Within the study of a defect (r²SCAN+rVV10, along one configuration coordinate), a substitutional Sb impurity at the Te site (Sb(Te)) in TeSe (space group P1) is found to have a room-temperature width of the acceptor's emission band of 0.10 eV. A substitutional Na impurity at the Be site (Na(Be)) in LiBe2InSe4 (space group I-4) was studied in the study of a defect (r²SCAN, along one configuration coordinate), where its room-temperature width of the acceptor's emission band equals 0.36 eV and its defect's Huang-Rhys factor equals 12.2. Within the study of a defect (r²SCAN, along one configuration coordinate), a substitutional Sc impurity at the Si site (Sc(Si)) in Al7Si16BC16N8 (space group P3m1) is found to have a room-temperature width of the acceptor's emission band of 0.46 eV and a defect's Huang-Rhys factor of 5.6. Within DFT (r2SCAN), a substitutional Sb impurity at the Te site (Sb(Te)) in LiBa3SiTe4I3 (space group P63) is found to have a room-temperature width of the acceptor's emission band of 0.34 eV. Within the study of a defect (r²SCAN+rVV10, along one configuration coordinate), a substitutional As impurity at the Se site (As(Se)) in In2SeS2 (space group Cc) is found to have a room-temperature width of the acceptor's emission band of 0.41 eV and a defect's Huang-Rhys factor of 27.5. A substitutional P impurity at the S site (P(S)) in Zn2BeS3 (space group Cmc21) was studied in the study of a defect (r²SCAN, along one configuration coordinate), where its room-temperature width of the acceptor's emission band equals 0.39 eV and its defect's Huang-Rhys factor equals 10.2. A substitutional S impurity at the Cl site (S(Cl)) in HfMo3Cl10 (space group C2/m) was studied in the study of a defect (r²SCAN+rVV10, along one configuration coordinate), where its room-temperature width of the acceptor's emission band equals 0.37 eV and its defect's Huang-Rhys factor equals 11.2. Within the study of a defect (r²SCAN, along one configuration coordinate), a substitutional Ni impurity at the Cu site (Ni(Cu)) in Li6Cu4Zn4BeSi5S20 (space group I-4) is found to have a room-temperature width of the acceptor's emission band of 0.31 eV and a defect's Huang-Rhys factor of 6.2. Within the study of a defect (r²SCAN+rVV10, along one configuration coordinate), a substitutional Be impurity at the Al site (Be(Al)) in Al3SbI6 (space group P21) is found to have a room-temperature width of the acceptor's emission band of 0.49 eV and a defect's Huang-Rhys factor of 36.9. Within the study of a defect (r²SCAN, along one configuration coordinate), a substitutional Li impurity at the Mg site (Li(Mg)) in chalcopyrite magnesium germanium phosphide is found to have a room-temperature width of the acceptor's emission band of 0.26 eV and a defect's Huang-Rhys factor of 5.9. A substitutional N impurity at the O site (N(O)) in PdMo2O8 (space group Pnnm) was studied in the study of a defect (r²SCAN, along one configuration coordinate), where its room-temperature width of the acceptor's emission band equals 0.46 eV and its defect's Huang-Rhys factor equals 4.9. A substitutional Ni impurity at the Cu site (Ni(Cu)) in Li3CuS2 (space group I-42d) was studied in the study of a defect (r²SCAN, along one configuration coordinate), where its room-temperature width of the acceptor's emission band equals 0.33 eV and its defect's Huang-Rhys factor equals 5.6.